DFT results

When orthorhombic Zr$_2$MgO$_5$ (Cmcm) (+1.5% biaxial strain in the (001) plane, other dimensions held) is calculated with PBE, the calculated smallest valence-to-conduction band gap at the same k-point is 4.444 eV.
When orthorhombic InSe (Pnnm) (on the lattice of InS) is calculated with PBEsol, the mean NN distance is 2.591 Å and the average distance from the Se site to its 3 nearest neighbors is 2.653 Å.
We ran SevenNet-0 (machine-learned potential) on an ultrathin sheet of SnO (+4% biaxial strain in its plane) and found that its E$_{strain}$ is 23.71 meV atom⁻¹ and its average in-plane stress σ$_{2D}$ (+ tensile, − compressive) is 2.330 N/m.
We ran LDA on rhombohedral Ru$_4$GeSi$_3$ (R3) and found that its calculated smallest valence-to-conduction band gap at the same k-point is 0.293 eV.
When orthorhombic CoFeB (Fmmm) is calculated with revPBE (remark: doubtful: it includes the strain energy of another functional's geometry), the ΔH$_f$ is -0.26 eV per atom.
When calcite-type ScBO3 (R-3c) (+3.6% shear strain between [0001] and [1-100]) is calculated with SCAN, the E$_{strain}$ is 3.878 meV atom⁻¹ and the shearing stress (τ) is 2.956 GPa.
We ran MACE-MPA-0 (machine-learned potential) on orthorhombic InCu$_2$LaBa$_2$O$_7$ (Pmm2) and found that its ΔH$_f$ is -2.09 eV per atom.
When hexagonal VN (P6$_3$mc) is calculated with revPBE, the calculated bandgap is 0.00 eV. Experiment gives VN (NaCl type, Fm-3m) a band gap of 0 eV (a metal, no gap).